crystal & space group & case & functional & net spin moment [μB/atom] & experiment \\
\hline
intermetallic Ni3Fe & R-3m & - & WC & 1.06 & Ni3Fe (Cu3Au type, Pm-3m): saturation moment per atom = 1.2 μB (ordered, approximate) \\
intermetallic Mn3CdZn2 & Cmmm & - & DFT (PBEsol) & 1.49 & - \\
La2FeAlO6 & P4/mmm & - & DFT (PBE) & 0.23 & - \\
vanadium manganese oxide (VMn3O8) & R-3m & under uniaxial strain of +0.75% in the [11-20] direction & PBE+D3(BJ) & 0.83 & - \\